Simulation summary

Within HSE, HfTi5Zr2O2 in I4/mmm, tetragonal is found to have a DOS within ~0.4 eV of EF of 0.539 states/eV per atom.

Within LDA, A15 W3Si is found to have a DOS within ~0.4 eV of EF of 0.425 states/eV per atom.

Cu substituting for Ag in RhCo3PtAg in Cm (1 in 6) was studied in GGA-PBEsol, where its DOS within ~0.4 eV of EF equals 1.165 states/eV per atom, its electron spin polarization in an energy window around EF equals -56.06 %, its net spin magnetization integrated over the cell equals 38.64 μ_B and its largest on-site spin moment equals 1.892 μ_B.

Within GGA-PBEsol, a substitutional bismuth impurity at the iron site in full-Heusler Co2FeSi (doped with 12.5% bismuth) is found to have a DOS within ~0.4 eV of EF of 1.032 states/eV per atom, an electron spin polarization in an energy window around EF of -61.75 %, a net spin magnetization integrated over the cell of 38.85 μ_B and a largest on-site spin moment of 2.742 μ_B.

Within HISS, MgIn4Ga4 in I4/mmm is found to have a DOS within ~0.4 eV of EF of 0.346 states/eV per atom.

The neutral palladium vacancy (next to 4 Mg, 4 Pd and 4 Pt) in Mg2PtPd3 in Cmmm, orthorhombic (periodic cell with 36 atoms) was studied in HSE, where its DOS within ~0.4 eV of EF equals 0.311 states/eV per atom.

C14 Laves phase KAg2 was studied in SCAN+rVV10, where its DOS within ~0.4 eV of EF equals 0.289 states/eV per atom.

KSr2Nb3O9 in P-3m1, trigonal was studied in GGA-PBEsol, where its DOS within ~0.4 eV of EF equals 0.201 states/eV per atom.

Ta2NbCo9 in R-3m, rhombohedral was studied in HSE, where its DOS within ~0.4 eV of EF equals 0.418 states/eV per atom.

Within r²SCAN, a substitutional tungsten impurity at the manganese site in L21 MnCo2Ge (1/8 substitution) is found to have a DOS within ~0.4 eV of EF of 0.280 states/eV per atom, an electron spin polarization in an energy window around EF of 87.15 %, a net spin magnetization integrated over the cell of 39 μ_B and a largest on-site spin moment of 3.346 μ_B.

The neutral tin vacancy (9-fold site) in Y3NiSn5 in P31m, trigonal (periodic cell with 27 atoms) was studied in LDA, where its DOS within ~0.4 eV of EF equals 0.607 states/eV per atom.

P substituting for Si (site 5 of 7) in GeSi15 in R3 (1 in 30) was studied in r2SCAN-L, where its DOS within ~0.4 eV of EF equals 0.189 states/eV per atom.

Within r²SCAN, a neutral In-on-Au antisite in ScAuIn5 in P4/mmm (28-atom cell) is found to have a DOS within ~0.4 eV of EF of 0.413 states/eV per atom.

Within HSE, a substitutional selenium impurity at the oxygen site in tetragonal spinel CuRh2O4 (1/16 substitution) is found to have a DOS within ~0.4 eV of EF of 0.046 states/eV per atom, an electron spin polarization in an energy window around EF of -46.75 %, a net spin magnetization integrated over the cell of 4 μ_B and a largest on-site spin moment of 0.723 μ_B.

Within LDA, Ca4Cu in P-42_1c, tetragonal is found to have a DOS within ~0.4 eV of EF of 0.965 states/eV per atom.

Within GGA-PBEsol, La2Ir2RuNi in C2/m, monoclinic (remark: doubtful: the average over energy may be far from the value at the Fermi level itself, and can even change the other way) is found to have a DOS within ~0.4 eV of EF of 0.832 states/eV per atom.

Within r²SCAN, neutral scandium on the arsenic site in Sc2SnAs in R-3m, rhombohedral (periodic cell with 28 atoms) is found to have a DOS within ~0.4 eV of EF of 0.662 states/eV per atom.

Within r²SCAN, a neutral native palladium interstitial in Ba2SrPd9 in C2/m, monoclinic (periodic cell with 36 atoms) (remark: doubtful: the average over energy may be far from the value at the Fermi level itself, and can even change the other way) is found to have a DOS within ~0.4 eV of EF of 0.651 states/eV per atom.

Within r²SCAN, a substitutional silicon impurity at the gallium site (3-fold site) in SrGa6 in P4/mmm, tetragonal (1/24 substitution) is found to have a DOS within ~0.4 eV of EF of 0.263 states/eV per atom.

The neutral niobium vacancy (site 3 of 3) in Ta3Nb5 in P4/mmm, tetragonal (periodic cell with 32 atoms) was studied in GGA-PBEsol, where its DOS within ~0.4 eV of EF equals 1.329 states/eV per atom.

Within r2SCAN+D3(BJ), TiTaNb2C3 in R3m is found to have a DOS within ~0.4 eV of EF of 0.417 states/eV per atom.

A substitutional tantalum impurity at the niobium site in NiNbP2 in P6_3/mmc, hexagonal (1/8 substitution) was studied in r²SCAN, where its DOS within ~0.4 eV of EF equals 0.385 states/eV per atom.

Within MS-PBEl, a neutral Al vacancy in IrCuAl2 in Fm-3m (32-atom cell) is found to have a DOS within ~0.4 eV of EF of 0.354 states/eV per atom.

Within HSE, ScZr3N4 in Pm-3m, cubic is found to have a DOS within ~0.4 eV of EF of 0.255 states/eV per atom.